Compound & Symmetry & Functional & Result \\
\hline
BiGa$_{2}$AlO$_{6}$ & C2/c & DFT (r2SCAN) & bismuth electric field gradient (V$_{zz}$) 27.4 ×10²¹ V/m²; EFG asymmetry parameter η at the Bi site 0.47; abs(C$_{Q}$) for Bi 279 MHz; max. NQR freq. (Bi) 45.7 MHz; gallium electric field gradient (V$_{zz}$) 9.52 ×10²¹ V/m²; EFG asymmetry parameter η at the Ga site 0.41 \\
U$_{2}$H$_{2}$IBr$_{3}$ & P3m1 & r2SCAN+rVV10 & iodine electric field gradient (V$_{zz}$) 9.79 ×10²¹ V/m²; EFG asymmetry parameter η at the I site 0.00; abs(C$_{Q}$) for I 163 MHz; max. NQR freq. (I) 48.9 MHz \\
LiTl$_{2}$LuBr$_{6}$ & P2$_{1}$/c & r2SCAN+rVV10 & lutetium electric field gradient (V$_{zz}$) -1.18 ×10²¹ V/m²; EFG asymmetry parameter η at the Lu site 0.53; abs(C$_{Q}$) for Lu 99.6 MHz; max. NQR freq. (Lu) 20.7 MHz \\
TiPd$_{3}$In$_{2}$ & P4/mmm & DFT (r2SCAN) & titanium electric field gradient (V$_{zz}$) 1.54 ×10²¹ V/m²; EFG asymmetry parameter η at the Ti site 0.00; abs(C$_{Q}$) for Ti 9.17 MHz; max. NQR freq. (Ti) 1.97 MHz; indium electric field gradient (V$_{zz}$) -6.67 ×10²¹ V/m²; EFG asymmetry parameter η at the In site 0.00 \\